{"formula": "alpha-quartz silica", "case": "K-C pair (K_i–C_Si), charge 0, C1 symmetry, local vibrational mode: the highest of 3, mainly a stretch of O-C", "xc": "r²SCAN", "fractional contribution to the kinetic energy of the mode from one oxygen atom located 1.32 Å from the defect carbon": 0.44, "fraction of the mode's kinetic energy localized on the defect's C atom": 0.42, "vibration angle of the defect's C atom with respect to the c-axis [deg]": 79}
{"formula": "diamond cubic silicon", "sg": "Fd-3m", "case": "C-N pair (C_i–N_Si), charge -1, C1 symmetry, local vibrational mode: the 2nd highest of 5", "xc": "r²SCAN", "fraction of the mode's kinetic energy localized on the defect's N atom": 0.70, "squared amplitude of the normalized mass-weighted eigenvector on a Si atom 1.75 Å from the defect N": 0.15, "squared amplitude of the normalized mass-weighted eigenvector on a Si atom 1.78 Å from the defect N": 0.08, "fraction of the mode's kinetic energy localized on the defect's C atom": 0.05, "angle between ⟨111⟩ and the displacement of the defect N atom [deg]": 23}
{"formula": "monoclinic hafnium oxide", "case": "Si-C pair (Si_Hf–C_O), charge -2, at a 4-fold site of O, C1 symmetry, local vibrational mode: the 2nd highest of 2, shared by the defect's Si and C", "xc": "r²SCAN", "remark": "may lie within the host's longitudinal optical band", "fraction of the mode's kinetic energy localized on the defect's C atom": 0.68, "fraction of the mode's kinetic energy localized on the defect's Si atom": 0.14, "fractional contribution to the kinetic energy of the mode from one oxygen atom located 2.77 Å from the defect carbon": 0.05}
{"formula": "beta-Si3N4", "sg": "P63/m", "case": "C on Si's site next to P on Si's site, charge -3, C1 symmetry, local vibrational mode: the highest of 5 found about its light atoms, mainly a stretch of N-P", "xc": "r²SCAN", "remark": "the defect has a further local mode, which wasn't calculated; further local modes may be missing", "fractional contribution to the kinetic energy of the mode from one nitrogen atom located 1.53 Å from the defect phosphorus": 0.79, "fraction of the mode's kinetic energy localized on the defect's P atom": 0.13}
{"formula": "InGaZnO4 (IGZO)", "sg": "P2/m", "case": "vacancy-N pair (V_In–N_O), Ga and Zn ordered in rows, charge +4, C1 symmetry, local vibrational mode: the 4th highest of 5", "xc": "r²SCAN", "remark": "the structure may be metastable in r2SCAN", "fraction of the mode's kinetic energy localized on the defect's N atom": 0.75, "fractional contribution to the kinetic energy of the mode from one oxygen atom located 1.30 Å from the defect nitrogen": 0.10, "fractional contribution to the kinetic energy of the mode from one oxygen atom located 1.24 Å from the defect nitrogen": 0.07, "fractional contribution to the kinetic energy of the mode from one oxygen atom located 1.23 Å from the defect nitrogen": 0.07}
{"formula": "alpha-alumina", "case": "vacancy-C pair (V_Al–C_Al), charge -2, C3 symmetry, local vibrational mode: the 2nd highest of 2, mostly of atoms other than the defect's C", "xc": "r²SCAN", "fraction of the mode's kinetic energy on an O atom 1.29 Å from the defect's C (largest fraction among 3 such atoms)": 0.33, "proportion of the vibrational mode's kinetic energy carried by an O neighbour 1.29 Å away from the C of the defect (2nd greatest share of 3 such neighbours)": 0.33, "KE(O)/KE(mode) for O at 1.29 Å from defect C (3rd highest ratio of 3 such atoms)": 0.33}
{"formula": "bixbyite indium oxide", "sg": "Ia-3", "case": "interstitial H atom, charge +1, C1 symmetry, local vibrational mode: the 3rd highest of 4, a bend or wag of H across its bond to O", "xc": "r²SCAN", "fraction of the mode's kinetic energy localized on the defect's H atom": 0.95, "fractional contribution to the kinetic energy of the mode from one oxygen atom located 0.99 Å from the defect hydrogen": 0.03, "angle between ⟨110⟩ and the displacement of the defect H atom [deg]": 3}
{"formula": "4H-silicon carbide", "case": "O-N pair (O_i–N_i), 4H polytype, charge -1, Cs symmetry, local vibrational mode: the 5th highest of 5, in a phonon gap", "xc": "r²SCAN", "fraction of the mode's kinetic energy localized on the defect's O atom": 0.06}
{"formula": "wurtzite GaN", "sg": "P63mc", "case": "Li on Ga's site next to Sn on Ga's site, charge 0, C1 symmetry, local vibrational mode: the 2nd highest of 5, mainly a stretch of N-Li, in a phonon gap", "xc": "r²SCAN", "fractional contribution to the kinetic energy of the mode from one nitrogen atom located 2.19 Å from the defect lithium": 0.57, "fraction of the mode's kinetic energy localized on the defect's Li atom": 0.14, "fractional contribution to the kinetic energy of the mode from one nitrogen atom located 1.97 Å from the defect lithium": 0.07}
{"formula": "zincblende SiGe", "sg": "F-43m", "case": "interstitial B atom, an ordered alloy, charge -1, Cs symmetry, local vibrational mode: the highest of 5 found about its light atoms", "xc": "r²SCAN", "remark": "the defect has a further local mode, which wasn't calculated; may depend on the cell's size and k-points", "fraction of the mode's kinetic energy localized on the defect's B atom": 0.84, "squared amplitude of the normalized mass-weighted eigenvector on a Si atom 2.06 Å from the defect B": 0.07, "higher of the kinetic energy distribution (KED) fractions for the 2 silicon atoms 2.03 Å from the defect's boron": 0.03, "squared amplitude of the normalised mass-weighted eigenvector on a Si atom 2.03 Å from the defect B, smaller of 2 such values": 0.03, "squared amplitude of the normalized mass-weighted eigenvector on a Ge atom 2.07 Å from the defect B": 0.02, "angle between ⟨100⟩ and the displacement of the defect B atom [deg]": 15}
{"formula": "2H-molybdenum disulfide", "case": "H-C pair (H_i–C_S), 2H polytype, at the measured lattice, charge -1, C3v symmetry, local vibrational mode: the 3rd highest of 5", "xc": "r²SCAN", "fraction of the mode's kinetic energy localized on the defect's C atom": 0.83, "fraction of the mode's kinetic energy localized on the defect's H atom": 0.07, "largest single-atom fractional contribution to the mode kinetic energy among the 3 Mo neighbors 2.12 Å away from the C of the defect": 0.03, "fraction of the mode's kinetic energy on a Mo atom 2.12 Å from the defect's C atom (2nd largest fraction among 3 such atoms)": 0.03, "fraction of the mode's kinetic energy on a Mo atom 2.12 Å from the defect's C atom (3rd largest fraction among 3 such atoms)": 0.03, "vibration angle of the defect's C atom with respect to the c-axis [deg]": 0}
{"formula": "HfZrO4 (HZO)", "sg": "Pc", "case": "H-vacancy pair (H_i–V_Zr), polar orthorhombic phase, Hf and Zr in alternate (001) planes, charge -3, C1 symmetry, local vibrational mode: the 2nd highest of 2, a bend or wag of H across its bond to O", "xc": "r²SCAN", "fraction of the mode's kinetic energy localized on the defect's H atom": 0.82, "fractional contribution to the kinetic energy of the mode from one oxygen atom located 0.97 Å from the defect hydrogen": 0.12}